DFT results

cubic AlAs, migration of the C interstitial, path: the lowest for long-range travel, charge -2
functional: PBEsol
remark: a rival form or path lies close; not checked against measurements
migration volume ΔVm = ∂Em/∂P: 7.3 Å3
dE_m/dε for in-plane biaxial strain, (001) plane (ε > 0 in tension, min. over orientations): -43 meV/%
strain derivative of the migration barrier for biaxial strain in the (001) plane (tensile positive), maximum over orientations: -25 meV/%
min. dE_m/dε over orientations (uniaxial stress ∥ [110], tensile ε > 0): -31 meV/%
maximum strain derivative of the migration barrier over orientations, uniaxial stress along [110] (tensile strain positive): -4 meV/%

wurtzite ZnO (P63mc), Pd migration by the interstitial mechanism, path: the lowest for long-range travel, charge 0
functional: r2SCAN
remark: a rival form or path lies close; not checked against measurements
migration volume ΔVm = ∂Em/∂P: 0.4 Å3
dE_m/dε for in-plane biaxial strain, (001) plane (ε > 0 in tension): -7 meV/%
min. dE_m/dε over orientations (uniaxial stress ∥ [100], tensile ε > 0): -7 meV/%
maximum strain derivative of the migration barrier over orientations, uniaxial stress along [100] (tensile strain positive): 3 meV/%

monoclinic ZrO2, migration of the Hf interstitial, path: the lowest for long-range travel along one line, charge +2
functional: r2SCAN
remark: a rival form or path lies close; energies and stresses disagree on it; not checked against measurements
migration volume ΔVm = ∂Em/∂P: 5.7 Å3

orthorhombic Si2N2O (Cmc21, no. 36), migration of the B interstitial, path: the lowest for long-range travel along one line, charge +3
functional: PBEsol
remark: a rival form or path lies close; not checked against measurements
migration volume ΔVm = ∂Em/∂P: -2.7 Å3
dE_m/dε for in-plane biaxial strain, (001) plane (ε > 0 in tension): -76 meV/%
dE_m/dε (uniaxial stress ∥ [100], tensile ε > 0): -112 meV/%

zinc-blende GaP (F-43m), S migration by the vacancy mechanism, path: the lowest for long-range travel, on P's site, paired with a vacancy of P, charge -2
functional: HSE06
remark: a rival form or path lies close; not checked against measurements
migration volume ΔVm = ∂Em/∂P: -4.7 Å3
dE_m/dε for in-plane biaxial strain, (001) plane (ε > 0 in tension, min. over orientations): 11 meV/%
strain derivative of the migration barrier for biaxial strain in the (001) plane (tensile positive), maximum over orientations: 60 meV/%
min. dE_m/dε over orientations (uniaxial stress ∥ [110], tensile ε > 0): -105 meV/%
maximum strain derivative of the migration barrier over orientations, uniaxial stress along [110] (tensile strain positive): 138 meV/%

B1 MgO, migration of the Fe interstitial, path: the lowest for long-range travel, charge +2
functional: PBEsol
remark: a rival form or path lies close; not checked against measurements
migration volume ΔVm = ∂Em/∂P: 1.0 Å3

cubic Ta (Im-3m, no. 229), diffusion of Ta-site Cr via Ta vacancies, path: the lowest for long-range travel
functional: RPBE
remark: the same calculation in PBEsol missed its lab check
migration volume ΔVm = ∂Em/∂P: 3.6 Å3
dE_m/dε for in-plane biaxial strain, (110) plane (ε > 0 in tension, min. over orientations): -45 meV/%
strain derivative of the migration barrier for biaxial strain in the (110) plane (tensile positive), maximum over orientations: -37 meV/%
dE_m/dε (uniaxial stress ∥ [100], tensile ε > 0): -10 meV/%

tetragonal rutile SnO2, diffusion of O-site S via O vacancies, path: the lowest for long-range travel along one line, charge +2
functional: PBEsol
remark: a rival form or path lies close; not checked against measurements
migration volume ΔVm = ∂Em/∂P: -0.8 Å3
dE_m/dε for in-plane biaxial strain, (001) plane (ε > 0 in tension): 76 meV/%
min. dE_m/dε over orientations (uniaxial stress ∥ [100], tensile ε > 0): -60 meV/%
maximum strain derivative of the migration barrier over orientations, uniaxial stress along [100] (tensile strain positive): 90 meV/%

rhombohedral LaAlO3 (R-3c, no. 167), migration of the Li interstitial, path: the lowest for long-range travel, charge +1
functional: HSE06
remark: rough, as the host's stress is far from linear; depends on the cell's size; not checked against measurements
migration volume ΔVm = ∂Em/∂P: 2.4 Å3
dE_m/dε for in-plane biaxial strain, (001) plane (ε > 0 in tension): -149 meV/%
min. dE_m/dε over orientations (uniaxial stress ∥ [100], tensile ε > 0): -258 meV/%
maximum strain derivative of the migration barrier over orientations, uniaxial stress along [100] (tensile strain positive): 80 meV/%

face-centered cubic Au, migration of the C interstitial, path: the lowest for long-range travel
functional: r2SCAN
remark: the same calculation in PBEsol missed its lab check
migration volume ΔVm = ∂Em/∂P: -0.7 Å3
dE_m/dε for in-plane biaxial strain, (111) plane (ε > 0 in tension, min. over orientations): -76 meV/%
strain derivative of the migration barrier for biaxial strain in the (111) plane (tensile positive), maximum over orientations: 30 meV/%
dE_m/dε (uniaxial stress ∥ [100], tensile ε > 0): 0 meV/%

cubic BAs, migration of the Br interstitial, path: the lowest for long-range travel, charge -1
functional: HSE06
remark: a rival form or path lies close; not checked against measurements
migration volume ΔVm = ∂Em/∂P: -0.4 Å3
dE_m/dε for in-plane biaxial strain, (001) plane (ε > 0 in tension, min. over orientations): -53 meV/%
strain derivative of the migration barrier for biaxial strain in the (001) plane (tensile positive), maximum over orientations: 122 meV/%
min. dE_m/dε over orientations (uniaxial stress ∥ [110], tensile ε > 0): -45 meV/%
maximum strain derivative of the migration barrier over orientations, uniaxial stress along [110] (tensile strain positive): 164 meV/%